crystal & case & method & remark & transition level above valence band of Al0.25Ga0.75N (-2/-3) [eV] \\
\hline
Al vacancy near the interface of a Si3N4 layer on the polar faces of Al0.25Ga0.75N & d = 5.8 Å from interface 1 on the Al0.25Ga0.75N side, metal-polar Al0.25Ga0.75N (0001) contacting Si3N4, 4×N coordination & TASK & one site in one model; not converged with the cell's size; the same calculation in HSE06 missed its lab check & 1.64 \\